Computed values

ilmenite-type MnNiO3(0001), terminated by Ni over 3 O, from the bulk band edges | HSE | electron affinity: 3.1 eV
Rb4P2S6·6H2O [P21/c], (010) surface, ending in 2 H (out of SH2) over O (out of RbO), Rb (out of RbO), S (out of SH2), Rb, H, HO, S, O, S, H, H, 2 P, H, H, S, O, S, HO, H, Rb, SH2, RbO, RbO, SH2 and Rb, from the bulk band edges | r²SCAN | electron affinity: 1.5 eV
rhombohedral copper scandium oxide(11-20), terminated by CuScO2 over CuScO2, from the bulk band edges | HSE | electron affinity: 1.2 eV
KY(SeO3)2 [Pnma], (100) surface, ending in Se over O, 2 O and Y, from the bulk band edges | r²SCAN | electron affinity: 1.6 eV
Nb2O6V(001) [P4_2/mnm], terminated by a half layer of VO2 over NbO2, from the bulk band edges | HSE | electron affinity: 3.2 eV
As2Se3 [Pnma], (101) surface, ending in Se over Se, from the bulk band edges | HSE | electron affinity: 4.6 eV
Mg6S5Se(131) [C2/m], terminated by Mg6S5Se over Mg6S5Se, from the bulk band edges | r²SCAN | electron affinity: 2.2 eV
Ru3Sb2Zr2(01-12) [R3m], terminated by a half layer of Ru over 2 Sb, from the bulk band edges | HSE | electron affinity: 3.5 eV
LaPtO3 [Pbcm], (110) surface, ending in 2 O over La, from the bulk band edges | r²SCAN | electron affinity: 4.0 eV
FNaO4PY(110) [C2/m], terminated by F over O, from the bulk band edges | HSE | electron affinity: 0.4 eV
Al2Fe(001) [Fddd], terminated by Al2Fe over Al2Fe, from the bulk band edges | HSE | electron affinity: 4.1 eV
K2NaNiF6 [I4/mmm], (110) surface, ending in half a plane of K over F, from the bulk band edges | r²SCAN+U | electron affinity: 4.5 eV
pyrite-type zinc peroxide(210), terminated by a half layer of O over a half layer of Zn, a half layer of O and O, from the bulk band edges | r²SCAN | electron affinity: 2.9 eV
Mg3O4V(10-1) [P2/c], terminated by Mg3O4V over Mg3O4V, from the bulk band edges | HSE | electron affinity: -0.4 eV
LiH2AsO4 (lithium dihydrogen arsenate) [Pna2_1], (100) surface plane, terminated by H (out of LiH2) over O, O, As, 2 O, LiH2, LiH (out of LiH2) and O, from the bulk band edges | r²SCAN | electron affinity: 2.9 eV
Cs3Tl2Cl9 [R-3c], (10-11) surface, ending in Cl (out of CsCl3) over CsCl2 (out of CsCl3) and Tl, from the bulk band edges | r²SCAN+rVV10 | electron affinity: 5.1 eV